formula; space group; case; method; remark; result
ordered TiSi₀.₅Ge₀.₅; Pmma; -; DFT-LDA; -; lowest optical phonon at the zone centre (negative if imaginary) 92.74 cm⁻¹
RbAu₃Se₂; P3̄m1; -0.75% [0001] uniaxial strain; DFT (PBE); -; "lowest optical phonon at the zone centre (negative if imaginary) 25.82 cm⁻¹; mean electronic relative permittivity 5.667; long-wavelength refractive index (mean over directions) 2.381; birefringence (extraordinary less ordinary index) -0.431"
KCaI₃; P4/mbm; -; PET-MAD-S 1.6 (machine-learned potential); -; lowest optical phonon at the zone centre (negative if imaginary) -38.16 cm⁻¹
InGa3Se3S; P3m1; at 4 GPa; r2SCAN+rVV10; -; lowest optical phonon at the zone centre (negative if imaginary) 32.43 cm⁻¹
ordered Ga₀.₁₂₅Sc₀.₈₇₅N; Pmm2; -; SevenNet-0 (machine-learned potential); -; lowest optical phonon at the zone centre (negative if imaginary) 125.2 cm⁻¹
CsAu₃NI; P3m1; -; PET-OMAD-S (machine-learned potential); -; lowest optical phonon at the zone centre (negative if imaginary) 28.02 cm⁻¹
Cu₂WS₄; -; two-dimensional (2D) nanosheet, in-plane uniaxial ε = +4%, ⊥ shortest lattice translation; PET-OMat-S (machine-learned potential); -; lowest optical phonon at the zone centre (negative if imaginary) 89.47 cm⁻¹
NaBiZr₂O₆; R3; (101̄0)-plane biaxial strain: +2%, cell clamped out of plane; DFT (PBEsol); -; "lowest optical phonon at the zone centre (negative if imaginary) 95.48 cm⁻¹; mean electronic relative permittivity 5.153; long-wavelength refractive index (mean over directions) 2.270"
L10 CoPt; P4/mmm; -; DFT (PBE); -; lowest optical phonon at the zone centre (negative if imaginary) 151.9 cm⁻¹
KNbH3; Pm-3m; +1% biaxial strain in the (111) plane; DFT (PBE); -; lowest optical phonon at the zone centre (negative if imaginary) 170.4 cm⁻¹
InGa₂N₂As; Imm2; -; PET-MAD-S 1.6 (machine-learned potential); -; lowest optical phonon at the zone centre (negative if imaginary) 72.89 cm⁻¹
Cd2SnCuO4; Pmm2; -; MACE-MPA-0 (machine-learned potential); -; lowest optical phonon at the zone centre (negative if imaginary) 42.88 cm⁻¹
SrPbHf₂O₆; I4̄2m; -; MACE-MPA-0 (machine-learned potential); -; lowest optical phonon at the zone centre (negative if imaginary) -78.87 cm⁻¹
ordered Ta₀.₅Nb₀.₅Co₃; Fm3̄m; -; MACE-MPA-0 (machine-learned potential); -; lowest optical phonon at the zone centre (negative if imaginary) 77.96 cm⁻¹
InGaPAs; R3m; +0.75% uniaxial strain along [0001]; PET-OMat-S (machine-learned potential); -; lowest optical phonon at the zone centre (negative if imaginary) 54.98 cm⁻¹
ordered Mg₀.₅Zn₀.₅Se; R3̄m; external pressure of 1 GPa; PET-MAD-S 1.6 (machine-learned potential); -; lowest optical phonon at the zone centre (negative if imaginary) 69.51 cm⁻¹
Heusler ZrCu₂Al; -; -; PET-OMat-S (machine-learned potential); -; lowest optical phonon at the zone centre (negative if imaginary) 134.4 cm⁻¹
YAu₂Cd; Fm3̄m; lattice parameters set to YAu₂In values; AM05; -; lowest optical phonon at the zone centre (negative if imaginary) 74.32 cm⁻¹
MgRuO₃; Pnma; -; MACE-MPA-0 (machine-learned potential); -; lowest optical phonon at the zone centre (negative if imaginary) -78.07 cm⁻¹
ordered NiP₀.₅As₀.₅; P6̄m2; +3% (0001) biaxial strain; DFT (PBEsol); -; lowest optical phonon at the zone centre (negative if imaginary) 73.58 cm⁻¹
WSSe; R3m; (0001)-plane biaxial strain: +1.5%, cell clamped out of plane; PBE+D3(BJ); -; lowest optical phonon at the zone centre (negative if imaginary) 198.9 cm⁻¹
cubic SrTiO₃; -; -1% [001] uniaxial strain; vdW-DF; -; lowest optical phonon at the zone centre (negative if imaginary) -182.6 cm⁻¹
Ga₆AsN₅; P31m; -; GFN1-xTB (tight binding); -; lowest optical phonon at the zone centre (negative if imaginary) 84.32 cm⁻¹
Ga; Cmce; +1% biaxial strain in the (100) plane; SevenNet-0 (machine-learned potential); doubtful: it relaxed to a cell whose proportions differ from the given one's by over 8%; lowest optical phonon at the zone centre (negative if imaginary) 59.93 cm⁻¹
NbWS4; -; sheet, +1.6% biaxial strain in its plane; DFT (PBEsol); -; lowest optical phonon at the zone centre (negative if imaginary) 130.2 cm⁻¹
Cu₃FeSi₄; R3; -; PET-OMat-S (machine-learned potential); -; lowest optical phonon at the zone centre (negative if imaginary) 87.49 cm⁻¹
InGaAlSb3; P3m1; -; PET-MAD-S 1.6 (machine-learned potential); -; lowest optical phonon at the zone centre (negative if imaginary) 35.85 cm⁻¹
ordered In₀.₅Ga₀.₅Se; -; two-dimensional (2D) nanosheet, in-plane ε_xx = ε_yy = +1.2%; DFT (PBEsol); -; lowest optical phonon at the zone centre (negative if imaginary) 43.78 cm⁻¹
SiO₂; Fd3̄m; +0.5% (111) biaxial strain; Tersoff (force field); -; lowest optical phonon at the zone centre (negative if imaginary) -261.4 cm⁻¹
Co₄NiAl₅; P4/m; -; MEAM (force field); -; lowest optical phonon at the zone centre (negative if imaginary) 95.89 cm⁻¹
ordered In₁.₅Ga₀.₅SbBi; Cm; -; PET-OMat-S (machine-learned potential); -; lowest optical phonon at the zone centre (negative if imaginary) 16.47 cm⁻¹
brucite-type H₂CdO₂; -; -1.5% [0001] uniaxial strain; MACE-MPA-0+D3(BJ) (machine-learned potential); -; lowest optical phonon at the zone centre (negative if imaginary) 230.3 cm⁻¹